Within r2SCAN meta-GGA, a Si interstitial defect (Si_i) in ordered Mg0.5Zn0.5O [Pmc21, No. 26] (atomically ordered alloy) is found to have a Bader charge of the Si atom (defect charge +4) of 3.30 e and a Bader charge of the Si atom (defect charge +2) of 2.37 e.